Calculated properties

We ran rev-vdW-DF2 on tungsten sulfide selenide (space group C2/m) (C2/m order with 65% unlike pairs) and found that its formation energy is -0.76 eV/atom.
We ran PBEsol on Mn3NiSi4 (space group R3) and found that its formation energy is -0.57 eV/atom.
We ran TM on tetradymite (Bi2STe2) (space group R-3m) (remark: doubtful: it includes the strain energy of another functional's geometry) and found that its formation energy is -0.35 eV/atom.
We ran r2SCAN on Sc6FeZn5 intermetallic (space group Immm) and found that its formation energy is -0.33 eV/atom.